Simulation summary

freestanding (010)-oriented brookite (Pbca) TiO2 film 2 cation layers thick, indices defined for lattice constants 9.2, 5.4, 5.1 Å, nothing adsorbed
functional: HSE06 on r2SCAN+rVV10 geometries
remark: not checked against measurements; the film left that phase as it relaxed, and what it became depends on the search; these methods wrongly put other TiO2 phases below rutile
energy difference ΔE relative to the bulk tetragonal rutile (P42/mnm) phase: 535.6 meV per cation